Task: estimate the r2SCAN+rVV10 result for CsRb2TcCl8 [P2/m].
Answer: effective mass of electrons 0.41 m0

Task: estimate the r2SCAN+rVV10 result for CuIn5Se4S4 [P-42m].
Answer: effective mass of electrons 0.16 m0

Task: estimate the r2SCAN+rVV10 result for C11H10O4 [P-1].
Answer: effective mass of electrons 20.00 m0

Task: estimate the r2SCAN+U result for Nd3Ti3O8Se2 [P21/m].
Answer: effective mass of electrons 2.60 m0